At the AM05 level, the Ag_Mg defect in ordered Mg0.5Hg0.5Se in I-42d, no. 122 (1/10 substitution) (remark: doubtful: it includes the strain energy of another functional's geometry) shows a substitutional energy of 2.96 eV.